r²SCAN on r²SCAN+rVV10 geometries predicts that a surface S atom (bonded to H and Zn, and to O of the adsorbate; donating an H bond to S; 0.2 Å below the adsorbate-free surface's top heavy atom) beside reacted atomic O (turned into OH (with H from the slab, on S)) on zinc-blende ZnS(110) surface with one H2S for every top-layer Zn, a third of them dissociated into SH and H (coverage 0.82 per nm²) (remark: the surface is metastable, as it has a lower form; other products may be lower; less sure, as electrons probably drifted into a level that the hole pulls down) has a Bader atomic charge q(S) in the core-hole final state, hole charge counted of 0.32 e.
r²SCAN predicts that F on S's site next to Ta on Mo's site in 2H-MoS2 (P63/mmc) (2H polytype, at the measured lattice, charge 0) has a 2-atom average of the S net atomic charge (Bader) at 3.4 Å from the defect center of -0.63 e, a q_Bader(Mo) for one atom 4.0 Å from the defect center of 1.24 e, a 2-atom average of the S net atomic charge (Bader) at 4.1 Å from the defect center of -0.63 e and a q_Bader(S) for one atom 4.5 Å from the defect center of -0.61 e.
r²SCAN gives the Nb_W–H_i center in tungstenite (tungsten(IV) sulfide) (P6_3/mmc) (2H polytype, at the measured lattice, charge 0, atom: S with 2 W at 2.41 Å and 1 Nb at 2.43 Å, 2.4 Å from the defect) a ground-state partial charge on sulfur from Bader analysis of -0.72 e and a Bader charge difference Δq of S (defective minus pristine crystal) of -0.04 e.
r²SCAN predicts that interstitial S (S_i) diffusion in titanium trialuminide (TiAl3) (I4/mmm) (at the highest saddle for diffusion within the (001) plane, S next to 5 Al and 2 Ti, host Al displaced off the lattice sites) has a S Bader charge of -2.04 e and a volume of the S atom's Bader basin of 21.1 Å^3.